First-principles data

According to BEEF-vdW on rescaled rev-vdW-DF2 geometries, one nickel atom incorporated substitutionally on the tantalum sublattice 0.6 Å beneath the epsilon-TaN(10-11) surface terminated by nitrogen (remark: the same calculation in rev-vdW-DF2 missed its lab check on pure metals) has a substitution energy (Ni taken from ferromagnetic solid Ni, Ta returned to solid Ta) of 1.05 eV and a segregation energy (from the like site 3.7 Å deep, negative if this site is favored) of -2.88 eV.
According to r²SCAN+rVV10, a neutral 180° domain wall in monolayer GeSe of the SnS type (at +2% strain along the armchair axis with the other axis held, started on a row with an upper metal, two walls per 6 cells) (remark: not checked against measurements; the wall may be at a saddle, and functionals differ widely) has a wall energy (negative if stripes are preferred) of 191.81 meV/Å and a peak polar displacement between the walls as a share of the uniform layer's of 1.06.
According to r²SCAN+rVV10, a 6-atom In cluster on Ir(111) (lowest form found, unreacted with the surface) (remark: this method missed its lab check; a larger cell may hold a lower, longer shape) has a binding energy per atom against isolated adatoms (positive if bound) of 0.10 eV, an energy to detach one atom as an isolated adatom of 0.15 eV, a binding energy per atom against free atoms (positive if bound) of 3.77 eV, an energy to split into adsorbed clusters of 4 and 2 atoms of 0.22 eV and an energy to split into adsorbed clusters of 3 and 3 atoms of 0.20 eV.
According to LAK on r²SCAN geometries, a Zn atom (bonded to 4 O; 3.23 Å from the defect) at an O vacancy holding one H (charge -1; as H on metal; the missing O was bonded to 2 In and 1 Zn; nearest metals In at 1.7 Å, Zn at 1.8 Å, In at 2.6 Å, Zn at 2.8 Å and In at 3.0 Å) in amorphous In-Zn oxide (In:Zn = 1:5) (remark: such values missed their lab check; a learned potential made the glass; it may ionize in a larger cell; metals trap two of the electrons, and in HSE06 such forms are almost never as stable as charge +1) has a quadrupole coupling C_Q of ⁶⁷Zn of -22.1 MHz.
According to r2SCAN, an O vacancy with one H 3.1 Å away (charge 0; as H on metal; the missing O was bonded to 3 In and 1 Zn; the metals nearest to the vacant site are In at 1.8 Å, In at 2.2 Å, In at 2.2 Å, In at 3.4 Å and In at 3.5 Å) in amorphous In-Zn oxide (In:Zn = 2:1) (remark: not checked against measurements; a learned potential made the glass; the structure isn't a minimum in HSE06; this form is never the stable one in HSE06) has a standard deviation of the whole ESR pattern from In, Ga and H hyperfine splittings of 162.2 mT, a standard deviation of the whole ESR pattern from In, Ga and H hyperfine splittings (without the nucleus that adds most) of 99.5 mT and a participation ratio of the spin (as a share of a cell of about 170 atoms) of 0.075.
According to r²SCAN+rVV10, the band of the O-H stretch of hydrogen-bonded OH bonded to two Al (3 modes per cell) at the reacting site after the step O-H* + SiCl4 → O-SiCl3* + HCl on hydroxylated α-Al2O3(0001), with 15.3 bridging OH per nm² (1.4 nm² cell) (remark: such values missed their lab check in r2SCAN+rVV10; the product may have lower forms) has a harmonic wavenumber (intensity-weighted mean) of 3792 cm-1 and a harmonic wavenumber with D in place of H of 2761 cm-1.
According to r2SCAN, an O atom (bonded to 4 In; 3.78 Å from the defect) at interstitial H (charge -1; as H on metal; nearest metals Zn at 1.7 Å, In at 1.9 Å, In at 3.1 Å, Zn at 3.2 Å and In at 3.2 Å) in amorphous In-Ga-Zn-O (In:Ga:Zn = 4:1:1) (remark: such values missed their lab check; a learned potential made the glass; usually not the lowest form at this charge) has a quadrupole coupling C_Q of ¹⁷O of -3.29 MHz and a field-gradient asymmetry η of 0.65.
According to DD-r²SCAN, a Ni-on-Ge substitution in tetragonal GeO2 (total magnetization (μB): 0 for q = 0, 1 for q = -1) (remark: from an extrapolated curve; such barriers missed their lab check, and real ones can be far lower) has a classical capture barrier from the configuration-coordinate curves (electron capture at charge 0) of 1.41 eV.
At the LAK on r²SCAN geometries level, a Zn atom (neighbours O at 1.90, 1.96 and 1.98 Å; nearest metal Zn at 2.69 Å; 1.9 Å from the defect) at an O vacancy holding one H (charge 0; as H on metal; the missing O was bonded to 1 Ga and 3 Zn; nearest metals Zn at 1.5 Å, Zn at 1.9 Å, Zn at 2.3 Å, Ga at 2.5 Å and In at 3.6 Å) in amorphous In-Ga-Zn-O (In:Ga:Zn = 1:3:6) (remark: not checked against measurements; a learned potential made the glass; it may ionize in a larger cell; the isotropic part lacks core polarization; this form is never the stable one in HSE06) shows an isotropic ⁶⁷Zn hyperfine coupling of 235 MHz, a principal ⁶⁷Zn hyperfine value (smallest in size) of 221 MHz, a principal ⁶⁷Zn hyperfine value (middle in size) of 225 MHz and a principal ⁶⁷Zn hyperfine value (largest in size) of 260 MHz.
According to HSE06, an interstitial K atom in GaAs (lowest-energy state along the hop path) (remark: the same calculation in r2SCAN missed its lab check) has a relaxation volume (charge +1, Fermi level at the valence band top) of 30.1 Å³ and a relaxation volume (charge +1, Fermi level at the conduction band bottom) of 48.9 Å³.
According to RPBE//r²SCAN+rVV10, the reaction SiH3(NiPr2) → SiH3* + NiPr2* (dissociative adsorption) on clean ZnO(10-10) (wurtzite) (1.34 nm² slab cell) (remark: r2SCAN+rVV10 missed its lab check on barriers; a barrierless path may exist; a lower path may exist; other bonds change too; the path was followed in a higher electronic state) has an activation barrier (from an intermediate) of 0.41 eV, a transition-state energy (relative to the separated reactants) of 0.91 eV, a reverse barrier (largest rise from a minimum to a saddle) of 0.50 eV and an overall barrier (largest rise from any state to a later one) of 0.91 eV.
At the HISS level, a vacancy of Ti in anatase TiO2 [I41/amd] (net spin 2 μB at charge 0 and 1 μB at charge -1, in a metastable form at charge -1) (remark: one charge is never the lowest (negative U); such barriers missed their lab check, and real ones can be far lower) shows a classical capture barrier from the configuration-coordinate curves (electron capture at charge 0) of 0.01 eV and a Marcus capture barrier (electron capture at charge 0) of 0.00 eV.
According to optB88-vdW//rev-vdW-DF2, the reaction AlH3(N(CH3)3)* → AlH3* + N(CH3)3* on Al-terminated θ-CuAl2(001) precovered with 1.1 iPr-amd per nm² (1.83 nm² cell, iPr-amd: N,N'-diisopropylacetamidinate) (remark: the same calculation in rev-vdW-DF2 missed its lab check on clean surfaces' barriers) has an activation barrier from the adsorbed reactant of 0.67 eV and an energy of the transition state relative to the gas-phase reactant of -0.79 eV.
At the PBEsol (partly with r²SCAN force constants) + T-matrix and Boltzmann transport level, a Na-on-B substitution in cubic BAs (charge state -2, Na relaxed off-center, resembling an interstitial–vacancy pair, free-carrier scattering neglected) (remark: the same calculation in r2SCAN missed its lab check on dopants that give free carriers; from a small supercell, whose images affect the defect strongly; rough, as a distortion around the defect is nearly unstable) shows a lattice thermal conductivity at 300 K (1e17 defects/cm³) of 1210 W/(m K), a lattice thermal conductivity at 300 K (1e18 defects/cm³) of 943 W/(m K), a lattice thermal conductivity at 300 K (1e19 defects/cm³) of 347 W/(m K) and a lattice thermal conductivity at 300 K (1e20 defects/cm³) of 89.8 W/(m K).
At the HSE06 ΔSCF on r²SCAN geometries level, an In atom (with a share of the trapped electrons; neighbours O at 2.08, 2.09, 2.15 and 2.47 Å; nearest metal In at 2.82 Å; 4.18 Å from the defect) at interstitial H (charge -1; as a hydroxyl; nearest metals In at 2.5 Å, In at 2.6 Å, In at 2.8 Å, In at 2.9 Å and In at 3.3 Å) in amorphous In2O3 (remark: not checked against measurements; a learned potential made the glass; it may ionize in a larger cell; metals trap two of the electrons, and in HSE06 such forms are almost never as stable as charge +1; without the cell's charged background, about 0.2 eV higher per unit of positive charge) shows a core-level In 3d binding-energy shift (relative to its element's mean in the defect-free film) of -0.34 eV.
According to HSE06, a Ti-on-Al substitution adjacent to a Ca-on-Al substitution in AlN (charge -1, spin 1/2, about Cs symmetry, nucleus: Al with 4 N at 1.84 to 1.90 Å, 3.16 Å from the atom with the most spin, mean of 2 alike) (remark: the isotropic part lacks core polarization) has an isotropic ²⁷Al hyperfine coupling a of 9.44 MHz and an axial ²⁷Al hyperfine coupling b (A∥ = a + 2b) of 0.97 MHz.
According to RPBE//rev-vdW-DF2, the reaction Co(iPr-dad)2* → Co(CH3CH(CH3)NCHCNCH(CH3)CH3)(iPr-dad)* + H* on Si-terminated CoSi2(111) precovered with 6.1 Co per nm² (1.49 nm² cell, iPr-dad: 1,4-diisopropyl-1,4-diazabutadiene) (remark: the reactant is unbound in this method, so this means little) has an activation barrier from the adsorbed reactant of 0.23 eV.
According to HISS, a single H trapped at an O vacancy in amorphous In–Si–O with an In:Si cation ratio of 5:1 (averaged across sites) (remark: a learned potential made the glass; not checked against measurements) has a reaction energy per H of filling the vacancy from H2 gas (negative if favourable) (charge 0 when empty and +1 when filled, Fermi level at the conduction band minimum) of -0.57 eV and a reaction energy per H of filling the vacancy from H2 gas (negative if favourable) (charge +2 when empty and +1 when filled, Fermi level at the conduction band minimum) of -0.54 eV.
According to r²SCAN+rVV10, the band of the Ge-H stretch of GeH2 bonded to C and Si (the higher in wavenumber of 2 such; one mode per cell) at the reacting site after the step GeH3CH3(g) → GeH2CH3* + H* (at the two atoms of one dimer (bare Si and bare Si)) on clean Si(001)-(2×1) surface (lateral cell size 2.4 nm²) (remark: the product may have lower forms) has a harmonic wavenumber of 2126 cm-1, an anharmonic wavenumber (Morse estimate) of 2048 cm-1 and a harmonic wavenumber with D in place of H of 1514 cm-1.
At the HSE06 level, near-interface H interstitial in Si2N2O/Si(001) (host a-Si2N2O, depth from interface 2: 0.4 Å, bonded neighbors: 1 N at q = +1, 1 N at q = -1) (remark: one site in one model; the H stays a proton, with its electrons on the stack's own atoms; this method missed its lab check) shows an isotropic Si-29 hyperfine coupling of the atom with the most spin (charge state 0) of -261.3 MHz.
According to r2SCAN, a Be-on-B substitution in hexagonal BN (total magnetization (μB): 1 for q = 0, 0 for q = -1) has a mass-weighted displacement ΔQ between the charge states (0/-1) of 0.81 amu^½ Å and a largest displacement of an atom between the charge states (0/-1) of 0.03 Å.
According to r²SCAN on r²SCAN+rVV10 geometries, a vacuum-separated HfO2 (101) slab containing 8 cation planes and constructed from the non-centrosymmetric orthorhombic structure (space group Pca2_1) (polar axis [001], adsorbed species: OH⁻ (positive face) and H⁺ (negative face), 1 each per 36 Å²) (remark: not checked against measurements; the bare film is only metastable) has an energy change from the bare film (per pair of charges put on the faces, taking up H2O, negative if favorable) of -3.466 eV.
According to HSE06 ΔSCF, a Si atom (bonded to 4 O at 1.60 to 1.64 Å; 5.2 Å from the defect's centre; 3.5 Å into the amorphous SiO2 from the interface) at interstitial H (charge +1; at the interface) in a stack of (11-20) 4H-SiC with a nitrided SiO2 dielectric (remark: atoms' shifts narrowly missed their lab check; one small model of the interface; the frozen core made Si's shifts 12% too large in test molecules) has a core-level Si 2p binding-energy shift (relative to the same atom without the defect) of 0.35 eV.
According to harmonic transition-state theory on RPBE//rev-vdW-DF2, the reaction Ti(N(CH3)2)2Cl2* → Ti(N(CH3)2)2Cl* + Cl* on Al-terminated Al3Ti(110) precovered with 2.9 CH3CH(CH2)CH3 per nm² (simulation cell of 1.4 nm² in the surface plane) (remark: the layer rearranges into a higher form than its reference, and a lower one may exist; the barrier may be too high, as the path starts above the reactants' lowest state; the search may have missed a lower arrangement of the layer; may be too fast, as any rise to the separated fragments isn't counted; the reactant is unbound in this method, so this means little) has a log10 of the forward rate constant in s⁻¹ (200 °C) of 11.3, a log10 of the forward rate constant in s⁻¹ (300 °C) of 11.8 and a log10 of the forward rate constant in s⁻¹ (400 °C) of 12.2.